| crystal | symmetry | case | method | remark | result | measured |
|---|---|---|---|---|---|---|
| SiCl4 on hydroxylated bixbyite In2O3(111) with 3.4 bridging OH per nm² | - | coverage 0.56 per nm², intact | r2SCAN+rVV10 | not checked against measurements; partly dissociated, with a bond stretched by over 18%; at best metastable, as a reacted form is lower in r2SCAN+rVV10; a bond of the surface opens | adsorption energy E_ads (negative = exothermic) -1.51 eV | - |
| alpha-aluminum oxide | R-3c, rhombohedral | Ir on the Al site, net spin 1 μB at charge -3 and 0 μB at charge -4 | DD-r2SCAN | one charge is never the lowest (negative U); an unsure charge correction | offset ΔQ of the potential energy curve minima for charge states -3 and -4 8.96 amu^½ Å; largest single-atom relaxation between charge states -3 and -4 1.00 Å | - |
| gallium(III) nitride | - | interstitial Ti atom, in the lowest form on its migration path | DFT-PBEsol | not checked against measurements | relaxation volume of the defect with charge +3, electron chemical potential at the VBM 17.0 Å³; V_rel (q = +3, EF = CBM) 33.8 Å³ | - |
| gallium(III) phosphide | - | vacant Ga site, charge -2, spin 1/2, about C3v symmetry, nucleus: Ga with 4 P at 2.36 to 2.37 Å, 4.5 Å from the atom with the most spin, mean of 3 alike | PBEsol on HSE06 geometries | the isotropic part lacks core polarization | isotropic hf interaction constant a of ⁶⁹Ga -8.18 MHz; b(⁶⁹Ga) (axial hf term, A∥ = a + 2b) -0.25 MHz | - |
| 4H-SiC | P63mc | C on Si's site next to O on C's site, in its lowest form at each charge | DFT-HSE06 | not checked against measurements | ΔEf (q = 0) at a hydrostatic volume change ΔV/V0 = -1.5% -174 meV; ΔEf (q = 0) at a hydrostatic volume change ΔV/V0 = +1.5% 165 meV; E_form(ε_biax = -2%) − E_form(ε_biax = 0), (001) plane, q = 0 -310 meV; E_form(ε_biax = +2%) − E_form(ε_biax = 0), (001) plane, q = 0 190 meV; change in defect formation energy at -1% strain under uniaxial stress along [100] for charge state 0, most favorable orientation -186 meV; change in defect formation energy at +1% strain under uniaxial stress along [100] for charge state 0, most favorable orientation -24 meV | - |
| orthorhombic copper germanium selenide | Imm2, orthorhombic | r2SCAN structure, axes a < c < b | PBEsol + Boltzmann transport with a constant mean free path | not checked against measurements; it has a gap, or nearly one, in some functional, so may be no metal | transverse orbital magnetoresistance Δρ/ρ at Bλ = 100 T nm (averaged over three axes) 3.1 %; transverse orbital magnetoresistance Δρ/ρ at Bλ = 1000 T nm (averaged over three axes) 89 %; orbital Δρ/ρ (B ∥ I, three-axis average, Bℓ = 100 T nm) 1.4 %; orbital Δρ/ρ (B ∥ I, three-axis average, Bℓ = 1000 T nm) 17 % | - |
| Cl occupying the oxygen site in amorphous 2:3:1 In-Ga-Zn oxide | - | at an O site originally bonded to Ga at 1.84 Å, Ga at 1.87 Å, In at 2.07 Å | DD-PBE0 | a learned potential made the glass; not checked against measurements; one site in one model; the ion has left its site, so it's more like an interstitial near a neutral vacancy; includes a lasting rearrangement of the glass | E_CBM - E(1+/1-) -0.06 eV | - |
| a free-standing (111) film of 8 cation layers cut from polar orthorhombic (Pca21) ZrO2 | - | polar axis c, with 4 × (O replaced by 2 F) on each face per 46 Å² cell | PBEsol on r2SCAN+rVV10 geometries | not checked against measurements | E(parent bulk) − E(monoclinic P21/c bulk) 52.3 meV per cation; electron potential energy in vacuum outside the positive polar surface minus that outside the negative one -1.71 eV | - |
| the gas-phase oxidative addition CuCl + H2O → CuH(OH)Cl | - | - | ωB97X-D3(BJ) | a species has a lower, rearranged form; a species is a high-lying triplet, not what would really form | O···H separation in the product after cleavage of this bond 2.71 Å; MBO of the broken O–H bond in the product 0.05; interatomic distance R(Cu-O) of the newly created bond in the product 1.76 Å; Cu-O Mayer BO (bond formed, product) 1.00; interatomic distance R(Cu-H) of the newly created bond in the product 1.62 Å; Cu-H Mayer BO (bond formed, product) 0.61 | - |
| amorphous In-Ga-Zn oxide (In:Ga:Zn = 2:1:3) | - | O atom (bonded to 1 In, 1 Ga and 1 Zn at 1.85 to 2.12 Å), defect-free, quenched sample 1 | r2SCAN with semicore states | such values missed their lab check; a learned potential made the glass | C_Q(¹⁷O) 4.33 MHz | - |
| Y-for-Hf substitution at the (100)-plane 180° ferroelectric domain wall in o-phase (Pca2_1) HfO2 | - | with the tetragonal pattern kept and the polar layers in register, charge -1, defect at (0.5, 0, 0.5) of the non-polar parent's cell, one defect per 51 Å² of wall | HSE06 on r2SCAN+rVV10 geometries | not checked against measurements; the fixed cell favours places midway through a step; uncorrected for its images' field, which can attract the wall | energy of attraction between the defect and the domain wall (negative if they repel) 0.039 eV | - |
| (110)-oriented all-bcc Mo/W/Mo sandwich with a spacer of 4 W monolayers | - | listed from the bottom up, strained by up to 0.4%, close-packed rows parallel | r2SCAN + Landauer transport | this method missed its lab check on sharp joins of pure metals; an idealized interface | resistance–area product (RA) 0.382 fΩ m²; R̄ 30.9 %; Landauer–Büttiker conductance per unit area 0.8075 ×10¹⁵ S/m² | - |
| HfZrO4 | Pc | Pt on Hf's site, net spin 0 μB at charge -2 and 1 μB at charge -3, in a metastable form at charge -2 | HISS | it has rearranged away from the named sites; one charge is never the lowest (negative U); the host also self-traps holes; such values missed their lab check | vertical photoluminescence energy for hole capture at charge -3 2.91 eV | - |
| Cl_O defect in a-In-Ga-O (In/Ga = 2/1) | - | Fermi level at the conduction band minimum, against ½Cl2 and ½O2 | DFT-r2SCAN | a learned potential made the glass; not checked against measurements; some sites trap no further electrons; some of its traps are shallow in r2SCAN, and may ionise in a larger cell | root-mean-square deviation of the formation energy from its site average, charge -1 0.69 eV | - |
| WSi2 | I4/mmm | (110) surface, C11b structure, 15.9 Å slab, relaxed in the 1×1 cell, cut between atomic planes 2.27 Å apart, with W and Si outermost on both sides | DFT-r2SCAN | - | work function φ 4.20 eV | WSi2 (I4/mmm): work function 4.7 eV (approximate mid-value of reported values) |
| the gas-phase dissociation i-C3F7CN → CF3CF(CF2)CN + F | - | parent molecule: heptafluoroisobutyronitrile | PBE0-D3(BJ)//ωB97X-D3(BJ) | not checked against measurements | bond dissociation energy at 0 K 5.11 eV | - |
| a-InGaZnO4 | - | O atom (neighbours Zn at 1.93 Å (which has 5 O), Zn at 1.99 Å (4 O), In at 2.09 Å (6 O), Zn at 2.33 Å (5 O)), defect-free, quenched sample 5, 1 eV broadening, energy scale calibrated to ZnO's measured peak | LAK with a full core hole on r2SCAN geometries | not checked against measurements; a learned potential made the glass | O K-edge XANES peak height (absolute cross section, peak 1 of 3) 1.02 Mb; σ_peak (O K-edge, 2nd of 3 peaks) 0.73 Mb; O K-edge XAS peak height (absolute cross section, 3rd of 3 peaks) 0.45 Mb | - |
| gaseous SiEt2Cl | - | name: chlorodiethylsilicon | ωB97M-V//ωB97X-D3(BJ) | not checked against measurements | vertical ionization energy 7.51 eV; adiabatic ionisation potential (AIP) 6.39 eV; vertical electron affinity EA_v 0.86 eV; vertical detachment energy of the anion 2.29 eV | - |
| hexafluorobutadiene adsorbed on α-cristobalite SiO2(101) with 2.4 OSiMe3 and 2.4 OH per nm² | - | coverage 0.61 per nm², intact | HSE06-D3//r2SCAN+rVV10 | not checked against measurements; one of several forms of this termination; at best metastable, as a reacted form is lower in r2SCAN+rVV10 | adsorption energy E_ads (negative = exothermic) -0.40 eV | - |
| β-silicon nitride | - | As on the N site, charge -1, spin 1/2, on the N site with 3 Si at a mean 1.74 Å, about C1 symmetry | PBEsol on HSE06 geometries | this charge is never the stable one | total spin population on the As atoms 0.01 electrons; total spin population on the N atoms 0.37 electrons; total spin population on the Si atoms 0.62 electrons | - |
| the aqueous cleavage of the Si-O bond of Si(CH3)(OH)2-OSi(OH)3 (a cluster model of a low-k organosilicate) by HF with H3O⁺ | - | 3 further explicit waters, etchant at 1 mol/L, its parts already together, associative path | LC-ωPBE-D3(BJ)/SMD//B3LYP-D4 | this method missed its lab check | ΔG(TS4) vs. separated reactants (Si–O cleavage, 25 °C) 49.9 kJ/mol; relative free energy of the product complex (PC) at 25 °C, with the sum of the isolated reactants set to zero 18.1 kJ/mol | - |
| an O vacancy with added H near the interface of amorphous HfO2 on amorphous InGaZn4O7 | - | 0.6 Å into the amorphous InGaZn4O7 from interface 1 | DFT-r2SCAN | one site in one model; not checked against measurements | detachment energy of hydrogen as a free atom, with the charge state staying at +1 3.38 eV | - |
| wurtzite AlN with Zn on 16.7% of the cation sites and Hf on 16.7% of the cation sites | - | (0001) film at 0% biaxial strain, one quasi-random Al32Zn8Hf8N48 cell | DFT-r2SCAN | the same calculation in r2SCAN+rVV10 missed its lab check | electromechanical coupling coefficient k_t² 11.9 % | - |
| amorphous indium gallium zinc oxide (In:Ga:Zn = 4:2:3 in atomic ratio) with interstitial hydrogen | - | mean over sites | HISS + transition-state theory with r2SCAN prefactors | a learned potential made the glass; not checked against measurements | order of magnitude (log10) of the per-second rate at which the proton moves to another O by its lowest-barrier hop at 100 °C, charge state +1 4.3; order of magnitude (log10) of the per-second rate at which the proton moves to another O by its lowest-barrier hop at 250 °C, charge state +1 6.8; order of magnitude (log10) of the per-second rate at which the proton moves to another O by its lowest-barrier hop at 400 °C, charge state +1 8.2 | - |
| tetragonal PdGa5 | I4/mcm, tetragonal | r2SCAN structure | PBEsol + Boltzmann transport with a constant mean free path | the same calculation in r2SCAN missed its lab check; so anisotropic that a polycrystal's value can lie far from the mean | effective carrier density derived from the magnitude of the averaged Hall coefficient at 295 K 3.94 ×10²² cm⁻³; Hall mobility at 295 K normalized to a 1 nm mean free path 0.914 cm2/V·s | - |
| H + Pd system (two neutral atoms in free space) | - | lowest electronic state found, spin-unrestricted | scalar-relativistic r2SCAN | - | net number of unpaired electrons at 0.05 Å 1; net number of unpaired electrons at 0.07 Å 1; net number of unpaired electrons at 0.1 Å 1; net number of unpaired electrons at 0.125 Å 1; net number of unpaired electrons at 0.15 Å 1; net number of unpaired electrons at 0.2 Å 1 | - |
| (-111)-oriented monoclinic HfO2 after surface hydroxylation (2.3 × 10¹⁴ terminal and 2.3 × 10¹⁴ bridging OH groups/cm²) | - | C atom (bonded to 3 H and In, and to Hf of the surface) of intact adsorbed InMe3, coverage 0.76 per nm² | PBEsol ΔSCF on r2SCAN+rVV10 geometries | its lab check passed, but had no case like this | C 1s XPS binding energy referred to the vacuum level of the surface before adsorption and calibrated to a single measured peak 288.53 eV | - |
| an adatom of Se on free-standing monolayer 1T-ZrSe2 | - | - | DFT-HSE06 | the carrier is lower when delocalised; one charge is never the lowest in HSE06 (negative U); such values missed their lab check | E(2+/1+) - E_VBM 0.00 eV; E_CBM - E(2+/1+) 1.20 eV; position of the +2/+1 defect transition level relative to E_vac -6.18 eV | - |
| thermal ALD of molybdenum films on Mo(321) by sequential exposures to Mo(N(CH3)2)4 and B2H6 | - | doses: 10 Pa for 2 s then 100 Pa for 10 s, with 5 s purges | a mean-field microkinetic model on r2SCAN+rVV10//rev-vdW-DF2 (worse than guessing on published processes) | this model missed its lab check; every site acts as a step edge in the model; the model has no sink for the precursor's carbon, so any that stays limits growth; saturation is unsure, as dense layers rebuild the surface; no growth of Mo, with solid BN favoured; that may be false, as this functional puts deposition too far uphill | net number of Mo atoms deposited per unit area per cycle at 100 °C 0.00 atoms/nm² | - |
| CH3NCH2_ads on nickel (111) | - | - | detailed balance with unit sticking on r2SCAN+rVV10//rev-vdW-DF2 | the same calculation in rev-vdW-DF2 missed its lab check on binding energies | log10(k_des/s⁻¹) at 200 °C 2.1; log10(k_des/s⁻¹) at 300 °C 4.8; log10(k_des/s⁻¹) at 400 °C 6.6 | - |
| gaseous ZrCl(NMe2)⁻ | - | anion of: chloro(dimethylamido)zirconium | ωB97M-V//ωB97X-D3(BJ) | - | spin multiplicity of the ground state 2 | - |
| otherwise clean GaAs(111)A-2×2 | - | reaction CH3* → CH3(g) (desorption of a radical) at a surface Ga atom, a neighbouring As bears nothing, 1.66 nm² cell | r2SCAN+rVV10 | - | length of the Ga-C bond before it breaks 1.98 Å | - |